DFT results

We ran hybrid DFT (HSE06) on Nb on Hf's site in tetragonal SrHfO3 [I4/mcm] (remark: The perfect crystal gains by a distortion that a defect or a carrier set off in another calculation, so it is probably unstable at 0 K, and these numbers are for the undistorted form) and found that its transition level ε(+/0) measured from the VBM is 4.13 eV, its transition level ε(+/0) measured down from the CBM is 1.59 eV, its transition level ε(0/−) measured from the VBM is 4.70 eV, its transition level ε(0/−) measured down from the CBM is 1.02 eV, its transition level ε(−/2−) measured from the VBM is 5.37 eV and its transition level ε(−/2−) measured down from the CBM is 0.36 eV.
When a P_In center in InAlP2 [#115] is calculated with r2SCAN with HSE06 band edges, the transition level ε(2+/+) measured from the VBM is 0.97 eV, the transition level ε(2+/+) measured down from the CBM is 1.30 eV, the transition level ε(+/0) measured from the VBM is 1.29 eV, the transition level ε(+/0) measured down from the CBM is 0.98 eV, the transition level ε(0/−) measured from the VBM is 1.80 eV and the transition level ε(0/−) measured down from the CBM is 0.48 eV.
When a Li_Cd center in CdZn2S3 [#9] is calculated with hybrid DFT (HSE06), the transition level ε(+/−) measured from the VBM is 0.33 eV and the transition level ε(+/−) measured down from the CBM is 2.49 eV.
When a V_S center in InAsS3 [#36] (4a position with (x, y, z) = (0, 0.08, 0.34)) is calculated with r2SCAN+rVV10 with HSE06 band edges (remark: further charges may be stable), the transition level ε(2+/0) measured from the VBM is 1.00 eV, the transition level ε(2+/0) measured down from the CBM is 0.50 eV, the transition level ε(0/2−) measured from the VBM is 1.09 eV and the transition level ε(0/2−) measured down from the CBM is 0.41 eV.
When a F_O center in SrHg2O2Cl2 [#14] (4e site (0.33, 0.08, 1.0)) is calculated with hybrid DFT (HSE06), the transition level ε(+/−) measured from the VBM is 2.18 eV and the transition level ε(+/−) measured down from the CBM is 0.90 eV.
When a Ca_Ga center in Ca3Ga2N4 [#15] is calculated with r2SCAN with HSE06 band edges (remark: further charges may be stable), the transition level ε(0/−) measured from the VBM is 0.68 eV and the transition level ε(0/−) measured down from the CBM is 2.50 eV.
When a F_Se center in WSeS [#164] is calculated with hybrid DFT (HSE06), the transition level ε(+/0) measured from the VBM is 0.50 eV and the transition level ε(+/0) measured down from the CBM is 0.89 eV.
When a Zr_Sc center in YSc3O6 [#11] (2e site (0.68, 0.25, 0.01)) is calculated with r2SCAN with HSE06 band edges, the transition level ε(+/0) measured from the VBM is 4.23 eV and the transition level ε(+/0) measured down from the CBM is 0.04 eV.
When a Mn_Sn center in chalcopyrite ZnSnP2 [#122] is calculated with hybrid DFT (HSE06), the transition level ε(0/−) measured from the VBM is 0.27 eV, the transition level ε(0/−) measured down from the CBM is 1.41 eV, the transition level ε(−/2−) measured from the VBM is 0.71 eV and the transition level ε(−/2−) measured down from the CBM is 0.97 eV.
When F on O's site in C6H7BrO3 [P212121] (site 4a at 0.18 0.53 0.74) is calculated with r2SCAN+rVV10 with HSE06 band edges (remark: Its formation energy is below zero at every Fermi level, so either the crystal takes up this defect in bulk, or a competing phase that would limit it isn't listed), the transition level ε(+/0) measured from the VBM is 2.44 eV, the transition level ε(+/0) measured down from the CBM is 2.92 eV, the transition level ε(0/−) measured from the VBM is 3.78 eV and the transition level ε(0/−) measured down from the CBM is 1.59 eV.
When Li on Ge's site in orthorhombic GeS [Pnma] is calculated with hybrid DFT (HSE06), the transition level ε(0/−) measured from the VBM is 0.05 eV and the transition level ε(0/−) measured down from the CBM is 1.64 eV.
When the Si_Al–V_Al pair in θ-Al2O3 [#12] is calculated with PBE0 (remark: the host may rearrange around Si_Al–v_Al(+2); the host may rearrange around Si_Al–v_Al(+1)), the transition level ε(2+/+) measured from the VBM is 0.49 eV.
When a V_Nb center in HfNb3O6 [#148] is calculated with r2SCAN with HSE06 band edges (remark: further charges may be stable), the transition level ε(2−/3−) measured from the VBM is 1.80 eV and the transition level ε(2−/3−) measured down from the CBM is 0.20 eV.
When a Cl_S center in tetragonal chalcocite (Cu2S) is calculated with hybrid DFT (HSE06), the transition level ε(+/0) measured from the VBM is 1.57 eV and the transition level ε(+/0) measured down from the CBM is 0.16 eV.
When a N_O center in CuInW2O8 [#15] (on the 8f position with (x, y, z) = (0.14, 0.05, 0.06)) is calculated with r2SCAN with HSE06 band edges, the transition level ε(0/−) measured from the VBM is 0.09 eV.
When Ta vacancy in AgCu2TaSe4 [P-42m] is calculated with hybrid DFT (HSE06) (remark: further charges may be stable), the transition level ε(0/2−) measured from the VBM is 1.10 eV, the transition level ε(0/2−) measured down from the CBM is 1.21 eV, the transition level ε(2−/3−) measured from the VBM is 1.98 eV and the transition level ε(2−/3−) measured down from the CBM is 0.33 eV.